Simulation summary

Task: estimate the rev-vdW-DF2 result for B₂H₆ on the bare platinum (111) surface (coverage 0.94 per nm², reacted: split into B2H3 (on Pt) and 3 × H (on Pt), 4 B-H bonds opened) (remark: the same calculation in r2SCAN+rVV10 missed its lab check).
Answer: E_ads for reactive adsorption from the gas phase (negative if exothermic) -2.70 eV

Q: What does HSE06+D3(BJ)//r2SCAN+rVV10 give for an adsorbed Mo2 cluster on Si₀.₅Ge₀.₅(100)-(2×1) with the dangling bond of each surface dimer atom saturated by one H (most stable structure found, including reactions with the surface) (remark: the same calculation in r2SCAN+rVV10 missed its lab check; an atom lies within the surface; includes the cost of raising sunken adatoms to the surface; it reacts with the surface, and a lower structure may well be missing; the program warned about an electronic state)?
A: The E_b/n relative to isolated adatoms (positive = attractive) is 1.10 eV.

Q: What does GGA-PBEsol give for the surface step with line direction [001] on the (110) plane of AlRu [Pm-3m] (vicinal (430), terrace width = 14.7 Å, step height = 1 layer, unreconstructed, minimum-energy edge termination (PBEsol, midpoint μ), CN_min = 8 (Al), Al excess vs bulk + terraces = 0.5 atoms/period, avg. over Al sites with CN = 10, r_cut = 3.09 Å)?
A: The outward displacement from the bulk position normal to the vicinal surface is -0.04 Å and the mean bond strain with respect to the bulk crystal is -0.5 %.

Task: estimate the optB88-vdW//r2SCAN+rVV10 result for the reaction MoCl5 → MoCl4* + Cl* at a full inhibitor layer of aniline (bound by aniline + OH* → C6H6N* + H2O; 4.2 per nm²), less one molecule per cell, on a-HfO₂ with a surface OH coverage of 6.7 per nm² (1.19 nm² of surface per supercell) (remark: not checked against measurements; in the adsorbed product the ligand only bridges to the surface; one patch of a glass that a learned potential made).
Answer: E(adsorbed products) − E(separated reactants) -1.24 eV

Task: estimate the RPBE//rev-vdW-DF2 result for Al₆Ru [Cmcm] (remark: has imaginary modes).
Answer: E_form -0.32 eV atom⁻¹

Task: estimate the ωB97M-V/SMD//B3LYP-D4 result for the Si-N bond-breaking reaction in wet etching of silicon nitride by aqueous H₃PO₄ plus H₃O⁺ (cluster model Si(OH)₃-NHSiH₃) (explicit solvation by 3 extra waters, 1 molar etchant in preassociated form, associative channel) (remark: this method missed its lab check; ωB97M-V's Si-N barriers are far below those from measured etch rates).
Answer: gas-phase electronic energy term in the Gibbs free energy barrier ΔG‡ at 25 °C -55.6 kJ mol⁻¹, solvation contribution to the Gibbs free energy of activation (implicit solvent, 25 °C) 14.9 kJ mol⁻¹, ΔZPVE term in ΔG‡ (25 °C) 15.1 kJ mol⁻¹, thermal enthalpy contribution to ΔG‡ at 25 °C -3.3 kJ mol⁻¹ and entropic barrier −TΔS‡ at 25 °C 61.1 kJ mol⁻¹

Q: What does LDA give for cation-codoped polar orthorhombic HfO₂ containing Ca (3.12% of cation sites) and Nb (6.25% of cation sites) (stress-free, Hf₂₉Nb₂CaO₆₄ SQS supercell, one configuration) (remark: not checked against measurements)?
A: The computed energy gap (counting any defect levels) is 3.11 eV.

Task: estimate the optB88-vdW//rev-vdW-DF2 result for Al(CH₃CH(CH₂)CH₃)2F* → Al(CH₃CH(CH₂)CH₃)F* + CH₃CH(CH₂)CH₃* on the Al-terminated Al₃Ti(110) surface (remark: the same calculation in rev-vdW-DF2 missed its lab check).
Answer: barrier height from the adsorbed reactant to the transition state 0.23 eV and saddle-point energy with respect to the gaseous reactant -1.40 eV

Task: estimate the DD-r2SCAN result for an iridium interstitial defect in α-Al₂O₃ [R-3c] (total magnetization (μB): 1 for q = 0, 0 for q = -1, metastable minimum for q = 0) (remark: one charge is never the lowest (negative U)).
Answer: mass-weighted structural difference ΔQ = (Σ m_i ΔR_i²)^½ between charge states 0 and -1 6.49 amu^½ Å and ΔR_max between charge states 0 and -1 0.42 Å

Q: What does RPBE//rev-vdW-DF2 give for formation of cyclo[CH₂CH₂CH₂CH₂CH₂CH₂CH₂CH]* and H* from cyclo[CH₂CH₂CH₂CH₂CH₂CH₂CH₂CH₂]* on the Ru(0001) facet (remark: the reactant is unbound in this method, so this means little)?
A: The barrier height from the adsorbed reactant to the transition state is 0.98 eV.

Q: What does GGA-PBEsol give for the band of the O-H stretch of hydrogen-bonded OH bonded to Ga (2 modes per cell) on hydroxyl-terminated beta-Ga₂O₃(010) with 5.8 terminal and 5.8 bridged OH per nm² (computational cell 1.4 nm² in area) (remark: not checked against measurements; rough, from few k-points)?
A: The infrared band strength per cell, summed over the two in-plane axes is 2000 km/mol.

Task: estimate the HSE result for a Si dangling bond (backed by three Si, a centre of the Pb family) with added S near the interface of Si4O5N2 on Si(001) (0.9 Å into the Si from interface 1) (remark: one site in one model; the site was built around H, so may be tight; a lower structure may be missing; a nearby site is lower; a lower state of another sort isn't counted; not checked against measurements).
Answer: detachment energy of sulfur as a free atom, with the charge state staying at -1 3.21 eV and E_bind (isolated S atom reference, E_F = E_CBM(Si), > 0 if bound) 3.21 eV

Task: estimate the r2SCAN-D4//ωB97X-D3(BJ) result for gaseous W(C2H4)(CO)5 (name: pentacarbonyl(ethylene)tungsten) (remark: not checked against measurements).
Answer: ionization energy without geometry relaxation 8.13 eV and adiabatic ionization energy 8.08 eV

Task: estimate the scalar-relativistic r2SCAN result for a pair of neutral Mn and Rb atoms in vacuum (different orbitals for different spins, lowest state found).
Answer: ⟨S²⟩ value at R = 3.25 Å 12.03 and ⟨S²⟩ value at R = 3.5 Å 12.03

Task: estimate the r2SCAN-D4/SMD//B3LYP-D4 result for the aqueous cleavage of the Si-N bond of Si(NH2)3-NHSiH3 (a cluster model of silicon nitride) by two HF (3 further explicit waters, etchant at 1 mol/L, its parts already together, an alternative to the lowest path found, associative path) (remark: this method missed its lab check; ωB97M-V's Si-N barriers are far below those from measured etch rates).
Answer: free energy of activation ΔG_act (25 °C, max. rise from reactants or any prior minimum) 46.0 kJ mol⁻¹

Task: estimate the RPBE-D3//r2SCAN+rVV10 result for SiH3(NEt2) adsorbed on α-cristobalite SiO2(101) with 4.9 single silanols per nm² (molecularly adsorbed at 0.61 per nm²) (remark: the same calculation in r2SCAN+rVV10 missed its lab check).
Answer: ΔE_ads (negative means binding) -0.81 eV